First-principles data

When Al4InSbAs4 [R3m] ((11-20) plane strained biaxially by +1%) is calculated with DFT (LDA), the computed energy band gap is 0.51 eV.